DFT results

Crystal  Space group  Case  Theory  Remark  Computed highest occupied to lowest unoccupied eigenvalue gap [eV]
Ga3Al3As2Sb4  P3m1  Sn atom occupying a Ga lattice site (site 2 of 3), 1 out of 12  HSE06  -  0.000
In2GaBAs4  Pmm2  -  BLYP  doubtful: the k-points may have missed a band edge, or a crossing of bands  0.117
cubic TiS2  -  Ge atom occupying a Ti lattice site, 1 out of 16  r2SCAN+SOC  -  0.015
In4P3As  Pm  -  LDA  -  0.110
In2Ga5Sb7  Cm  -  optB86b-vdW  doubtful: the k-points may have missed a band edge, or a crossing of bands  0.042
4H-SnS2  P63mc  Bi substituting for S (site 2 of 2), 1 in 16  HSE06+D3(BJ)  -  0.000
Cd2Zn4S3Se3  Pm  Sb substituting for Se (site 2 of 3), 1 in 6  DD-r2SCANH  -  0.000
Ir8SnP23  Pm  -  r²SCAN  -  0.000